First-principles data

| Crystal | System | Functional | Conduction band minimum below the vacuum level [eV] |
|---|---|---|---|
| GaSe | S incorporated on the Se sublattice (site 1 of 3) in a sheet, 1 out of 18 | DFT-r2SCAN | 3.47 |